Computed values

Σ59 (3 3 10)[1-10] symmetric tilt grain boundary in bcc W / r²SCAN + Landauer transport (remark: this method missed its lab check) / Sharvin-corrected specific resistance: 1.49 fΩ m² / average reflection probability R: 56.3 % / Landauer conductance per unit area: 0.3775 ×10¹⁵ S/m²